Simulation summary

Within optB86b-vdW, the (101) surface of Y3Ru2In (P4/mmm) (9.8 Å film) is found to have a mean density of states in a window of roughly ±0.2 eV centred on EF of 0.627 states/eV per atom.
TiNb2Mo3 (010) (Amm2, orthorhombic) (film 6.8 angstroms in thickness) was studied in r2SCAN+D3(BJ), where its mean density of states in a window of roughly ±0.2 eV centred on EF equals 1.200 states/eV per atom.
Within GGA-PBEsol, a Sn atom occupying a Ti lattice site (Sn_Ti) (site 1 of 3) in Hf4Ti3CN6 (R3m, rhombohedral) (Sn doping level: 8.33%) is found to have a mean density of states in a window of roughly ±0.4 eV centred on EF of 0.343 states/eV per atom.
Within GGA-PBEsol, La2NBi (P4/nmm, tetragonal) is found to have a mean density of states in a window of roughly ±0.2 eV centred on EF of 0.140 states/eV per atom.
Within GGA-PBEsol, Ta2MoWN2 (P4mm, tetragonal) is found to have a mean density of states in a window of roughly ±0.4 eV centred on EF of 0.238 states/eV per atom and an enthalpy of mixing ΔH_mix from the P4/nmm end members TaMoN and TaWN of -1.873 meV/atom.
Within r2SCAN+D3(BJ), a two-dimensional (2D) nanosheet of ScTeSe4 (C2/m, monoclinic) (3-layer-thick film) (remark: doubtful: the cells may differ in a second way, such as a distortion that only some of them made, so their differences needn't come from the stated change) is found to have a WF of 5.96 eV.
Within WC, a P atom occupying a S lattice site (P_S) (next to 3 Al and 1 Zn) in ZnAl5S8 (F-43m, cubic) (substituted fraction x = 1/32) (remark: doubtful: it includes the strain energy of another functional's geometry) is found to have a substitution energy E_sub of 0.86 eV.
Co4Al5Si (010) (C2/m, monoclinic) (film 4.0 angstroms in thickness) was studied in r²SCAN, where its average nearest-neighbor distance equals 2.316 Å, its extent of the slab's atomic coordinates along the surface normal equals 2.233 Å and its shortest interatomic contact equals 2.258 Å.
Within r2SCAN+D3(BJ), Ga4Se3S (Cm, monoclinic) is found to have a GH of 20.33 GPa, a Young's modulus (Voigt–Reuss–Hill average) of 50.32 GPa, an enthalpy of mixing ΔH_mix from the R3m end members GaSe and GaS of 5.463 meV/atom and a Poisson's ratio (Hill) of 0.237.
Within HSE, Se substituting for I (3-fold site) in RbBeI3 (C2/m) (1 in 18) is found to have a substitution energy E_sub of 1.26 eV.
Within SevenNet-l3i5 (machine-learned potential), Ga4Al2N3P3 (R3, rhombohedral) is found to have an enthalpy of formation of -0.38 eV/atom.
A Cl atom occupying an O lattice site (Cl_O) (next to 2 Ru) in layered perovskite Sr2RuO4 (I4/mmm, tetragonal) (Cl doping level: 12.5%) was studied in HSE (remark: doubtful: the cell isn't fully relaxed), where its mean density of states in a window of roughly ±0.4 eV centred on EF equals 0.191 states/eV per atom.